cubic Y₃Ga₅S₁₂ in Ia3̄d by r2SCAN => field gradient Vzz (Y) -2.38 ×10²¹ V/m², field gradient's asymmetry (Y) 0.55, field gradient Vzz (S) 8.24 ×10²¹ V/m², field gradient's asymmetry (S) 0.64, quadrupole coupling size (S) 13.8 MHz, highest NQR line (S) 7.37 MHz